DFT results

r²SCAN predicts that Li12Ca2La2Te3 [R-3m] has a formation energy of -0.5 eV per atom.
r²SCAN predicts that W8CuAl5 [P4/mmm] has a volume of 15 Å³ per atom.
Boltzmann equation in PET-OMat, on a structure that the potential relaxed and DFT didn't predicts that cadmium ferrite [Fd-3m] (temperature: 300, grain: 50) has a share of the lattice thermal conductivity that is tunnelling between modes at 300 K by the Boltzmann equation in a learned potential of 6.31 %, a share of the heat-carrying phonons' scattering that is by four-phonon collisions at 300 K by the Boltzmann equation in a learned potential of 4.4 %, a free path beyond which half of the heat is carried at 300 K by the Boltzmann equation in a learned potential of 59.5 nm, a lattice thermal conductivity along a at 300 K by the Boltzmann equation in a learned potential of 9.47 W/(m K), a lattice thermal conductivity along b at 300 K by the Boltzmann equation in a learned potential of 9.47 W/(m K) and a lattice thermal conductivity along c at 300 K by the Boltzmann equation in a learned potential of 9.47 W/(m K).
r²SCAN+rVV10 predicts that ReAsS [Pmn2₁] has a magnetic moment of 0.0 μB per atom.
r²SCAN+rVV10 predicts that Ca₃AlSb₃ [Pnma] has a magnetic moment of 0.0 μB per atom.
r²SCANh predicts that Si2C [P43212] has a volume of 12 Å³ per atom.
r²SCAN+U predicts that Fe₃Ge₂O₈ [C2/m] has a formation energy of -1.7 eV per atom.
r²SCAN+rVV10 gives K₂HgSnTe₄ [I-42m] a magnetic moment of 0.0 μB per atom.
r²SCAN predicts that CuZnAuSiTe₄ [I-4] has a volume of 28 Å³ per atom.
TASK predicts that Ga₇AsN₈ [Cmc2₁] has a calculated excess of the least direct gap over the band gap in TASK of 0.16 eV.
r²SCAN predicts that TiNbB4 [Immm] has a density of 5.73 g/cm³, an energy above competing phases of -3 meV/atom, a cohesive energy of 6.91 eV/atom and a states at Fermi level of 0.24 per eV per atom.
PBE0 gives SrAl₂O(BO₃)₂ [R32] a formation energy of -3.0 eV per atom.
HSE06 predicts that Bi₁₂SnO₂₀ [I23] has a calculated least direct gap of 4.04 eV, a density of 9.00 g/cm³ and an energy above competing phases of 23 meV/atom.
r²SCAN gives IrIn₂ [Fddd] a density of 11.69 g/cm³, an energy above competing phases of 29 meV/atom, a cohesive energy of 4.23 eV/atom and a states at Fermi level of 0.49 per eV per atom.
r²SCAN predicts that TiCrOs₆B₁₆ [P-6m2] has a volume of 9 Å³ per atom.
r²SCAN+U with the gap of HSE06, with independent particles predicts that NiTi₂O₅ [C2/c] has a film's extinction coefficient k at 193 nm of 1.18 and a film's refractive index n at 193 nm of 2.38.
r²SCAN predicts that Cr₃BeSiB₄ [Imm2] has a magnetic moment of 0.0 μB per atom.
HSE06 predicts that hexagonal yttrium oxysulfide [P-3m1] has a magnetic moment of 0.0 μB per atom.
r²SCAN predicts that the (010) face of eta-AuSn₄ [Ccce] has a surface energy of 0.4 J/m².
r²SCAN predicts that the (111) face of LiAgGe₂Cl₆ [Pa-3] (remark: perhaps lowered by a distortion) has a surface energy of 0.1 J/m².
r²SCAN predicts that RhPTe [Pbca] has a density of 7.61 g/cm³, an energy above competing phases of -5 meV/atom and a cohesive energy of 4.31 eV/atom.
r²SCAN predicts that Li3YAs2 [P-3m1] has a density of 4.12 g/cm³, an energy above competing phases of -6 meV/atom and a cohesive energy of 3.59 eV/atom.
r²SCAN gives CsSrSbO3 [P3] a calculated least direct gap of 3.50 eV.
PBEsol, with HSE06's band energies predicts that Ge5S6 [F-43m] (carriers: both) has an electron mobility from full matrix elements, along the best axis of 530 cm²/(V s), a weighted electron mobility, the mobility times the density-of-states mass to the power 3/2 of 35 cm²/(V s), a momentum relaxation time of electrons of 55 fs, a size of the Seebeck coefficient with 10¹⁸ electrons per cm³, by that model of 230 μV/K, an acoustic phonons' share of the electrons' resistance, to the nearest 5% of 10 % and an electrons' density-of-states mass on HSE06's bands of 0.16 mₑ.
r²SCAN predicts that RhBO₃ [R-3c] has a mean linear thermal expansion at 300 K in the full quasi-harmonic approximation by r2SCAN of 4.3 10⁻⁶/K, a share of the positive part of the expansion at 300 K that modes with a negative Grüneisen parameter cancel, by r2SCAN of 4 % and a ratio of the lattice thermal conductivity to the linear expansion at 300 K in r2SCAN of 14.93 MW/m.
r²SCAN gives MgCu₄As₂ [P4₂/mnm] a magnetic moment of 0.0 μB per atom.
r²SCAN gives lithium superoxide [Cccm] a lowest optical vibration of 81 cm⁻¹.
r²SCAN+D3 gives TeO2 [P21/c] an exfoliation energy of 26.0 meV/Å².
r²SCAN gives Ca3LaV4O12 [Im-3] a formation energy of -3.1 eV per atom.
r²SCAN gives Cu₂SiS₃ [Imm2] a magnetic moment of 0.0 μB per atom.
r²SCAN gives LiF [Fm-3m] a static dielectric constant of 8. When it is measured, the static permittivity is 8.9 (table mostly at 300 K).
r²SCAN gives Sc₂BiSb [R-3m] a density of 6.65 g/cm³, an energy above competing phases of 9 meV/atom, a cohesive energy of 4.20 eV/atom and a states at Fermi level of 0.15 per eV per atom.